Simulation summary

At the DFT (r2SCAN) level, a Mg-on-Si substitution (site 1 of 2) in O2 Si1 (C2/m) (1 in 12) shows a total spin magnetic moment of the cell of 2 μ_B and a maximum site-projected spin moment of 0.346 μ_B.